First-principles data

Task: estimate the r²SCAN+D3(BJ) result for Bi substituting for Se in Ta2CrS5Se (Cm) (1 in 4) (remark: doubtful: a label or description may not fit the structure that was computed).
Answer: mean distance from the doped site to its 3 nearest neighbours 3.049 Å

Task: estimate the r²SCAN+D3(BJ) result for As substituting for O in O1-NiO2 (P-3m1) (1 in 18) (remark: doubtful: two programs disagree under rev-vdW-DF2).
Answer: mean distance from the doped site to its 3 nearest neighbours 1.840 Å